crystal & method & energy per unit interface area [J/m²] \\
\hline
Sc3CoC4/O-terminated diamond (110) stack & r2SCAN & -2.82 \\
hafnium/6H-SiC (0001) stack & r2SCAN & 0.06 \\
V3Ir/zinc oxide (0001) stack & r2SCAN & -0.93 \\
Pd3B on SiGe(110) & r2SCAN & -0.48 \\